Tl<sub>3</sub>NbSe<sub>4</sub> in I-43m
functional: PBE
m<sub>h</sub>* (harmonic average over directions): 0.725 m_e